{"formula": "SnTi2Ba3O9", "sg": "Cmmm, No. 65", "xc": "LAK", "volume per atom [Å³ per atom]": 13.6}
{"formula": "tetragonal hafnium(IV) oxide", "xc": "PBE", "theoretical smallest valence-to-conduction band gap at the same k-point [eV]": 4.807, "observed": "HfO2 (phase not stated): smallest direct gap 5.9 eV"}
{"formula": "Zn5SeTe4", "sg": "Imm2", "case": "+2.25% biaxial strain in the (001) plane", "xc": "HSE06@PBE", "theoretical smallest valence-to-conduction band gap at the same k-point [eV]": 1.793}
{"formula": "TiHfSe3Te", "case": "free-standing 2D crystal, lattice fixed to that of HfZrSe3Te", "xc": "PBEsol", "mean NN distance [Å]": 2.621, "thickness between the outermost atoms [Å]": 3.252, "average nearest-neighbor distance at the 6-coordinate Ti site [Å]": 2.649}
{"formula": "VNb7", "sg": "P2/m, No. 10", "case": "[010] axis strained uniaxially by +2.4%", "xc": "PBEsol", "cell length a [Å]": 2.789, "b-axis length [Å]": 9.314, "c-axis lattice parameter [Å]": 5.331, "density ρ [g/cm³]": 8.567, "mean NN distance [Å]": 2.743, "minimum first-shell distance around Nb [Å]": 2.725}
{"formula": "Ni2Pt2SiGe3", "sg": "Pm, No. 6", "case": "[010] axis strained uniaxially by +1.2%", "xc": "PBEsol", "volume per atom [Å³ per atom]": 14.7}
{"formula": "SnSi2O6", "sg": "C2, No. 5", "xc": "PBE", "volume per atom [Å³ per atom]": 14.9}
{"formula": "SnGe2N4", "sg": "R3m", "case": "+1.2% shear strain between [1-100] and [11-20]", "xc": "PBEsol", "strain energy [meV atom⁻¹]": 0.680, "σ_shear [GPa]": 1.650}
{"formula": "Hf2LaKO6", "sg": "P4/mmm, No. 123", "xc": "PW91", "theoretical smallest valence-to-conduction band gap at the same k-point [eV]": 3.637}
{"formula": "SbTaBr8", "sg": "P2/m, No. 10", "xc": "r2SCAN", "electron effective mass [m_e]": 0.52}
{"formula": "Ga2V", "sg": "P6_422, No. 181", "xc": "MACE-MPA-0 (machine-learned potential)", "remark": "doubtful: the cell is unstable against strain in DFT", "elastic constant C44 [GPa]": 24.03, "ν_VRH": 0.343, "polycrystalline longitudinal elastic wave velocity vl [km s⁻¹]": 5.083, "transverse acoustic velocity vT in polycrystalline form [km s⁻¹]": 2.487, "elastic Debye temperature θD [K]": 336.9}
{"formula": "Al (aluminium)", "xc": "RPBE", "incompressibility [GPa]": 76, "observed": "bulk modulus 75 GPa (293 K)"}
{"formula": "MnCuTe2", "sg": "P-3m1", "xc": "PET-OMat-S (machine-learned potential)", "remark": "without LO-TO splitting", "ω_max(Γ) [cm⁻¹]": 156}
{"formula": "SnSSe", "case": "free-standing 2D crystal, lattice fixed to that of WSSe", "xc": "PET-OMAD-S (machine-learned potential)", "remark": "without LO-TO splitting", "ω_max(Γ) [cm⁻¹]": 345}
{"formula": "VTa4C5", "sg": "R-3m, No. 166", "xc": "SevenNet-l3i5 (machine-learned potential)", "formation enthalpy [eV per atom]": -0.59}
{"formula": "PdCoPAs", "sg": "Pmm2, No. 25", "xc": "revTPSS", "theoretical E_gap [eV]": 0.00}
{"formula": "WTe2 (tungsten(IV) telluride)", "case": "free-standing 2D crystal", "xc": "PET-OMat-S (machine-learned potential)", "mean 2D Young's modulus [N/m]": 80.08}
{"formula": "InLa3Si", "sg": "Pm-3m, No. 221", "xc": "PET-OMat-S (machine-learned potential)", "polycrystalline longitudinal elastic wave velocity vl [km s⁻¹]": 3.610, "transverse acoustic velocity vT in polycrystalline form [km s⁻¹]": 2.189, "elastic Debye temperature θD [K]": 215.8}
{"formula": "SnGeSiN4", "sg": "P2_1/m, No. 11", "case": "under biaxial strain of -3% in the (001) plane", "xc": "HSE06@PBE", "theoretical smallest valence-to-conduction band gap at the same k-point [eV]": 3.335}
{"formula": "Sn4S5Se3", "sg": "Cm, No. 8", "case": "ordering with Cm symmetry, 50% of pairs unlike", "xc": "PET-OMAD-S (machine-learned potential)", "remark": "doubtful: it includes the strain energy of another functional's geometry", "energy difference ΔE with respect to the Cm arrangement having 33% dissimilar-atom pairs [meV atom⁻¹]": -4.085}
{"formula": "WRe3STe7", "sg": "Pm", "xc": "LDA", "remark": "doubtful: it includes the strain energy of another functional's geometry", "formation enthalpy [eV per atom]": -0.07}
{"formula": "W2NbSi6", "sg": "Fmmm, No. 69", "case": "[001] axis strained uniaxially by +2%", "xc": "CHGNet 0.3.0 (machine-learned potential)", "volume per atom [Å³ per atom]": 14.2}
{"formula": "Ti2NiCoO6", "sg": "R3, No. 146", "case": "[0001] axis strained uniaxially by +3.6%", "xc": "LDA", "remark": "not the ground state", "largest on-site spin moment [Bohr magnetons]": 2.505}
{"formula": "TaSSe", "case": "free-standing 2D crystal", "xc": "r2SCAN", "mean NN distance [Å]": 2.514, "thickness between the outermost atoms [Å]": 3.202, "cell length a [Å]": 3.403, "average nearest-neighbor distance at the 6-coordinate Ta site [Å]": 2.536}